Calculated properties

Lu7Pd2Te2 [Imm2, orthorhombic], geometry optimized at the r²SCAN level, axis convention a < c < b by HSE06 + Boltzmann transport with a constant mean free path (remark: the same calculation in r2SCAN missed its lab check; so anisotropic that a polycrystal's value can lie far from the mean) → ordinary R_H at 295 K (H ∥ a, low-field limit, negative if electron-like) 2.00 ×10⁻¹⁰ m³/C, low-field Hall coefficient R_0 for H ∥ b at T = 295 K -7.21 ×10⁻¹⁰ m³/C, 295 K low-field ordinary Hall coefficient (B along c, electrons negative, holes positive) -4.94 ×10⁻¹⁰ m³/C, ordinary ⟨R_H⟩ (295 K, B → 0, orientation average) -3.38 ×10⁻¹⁰ m³/C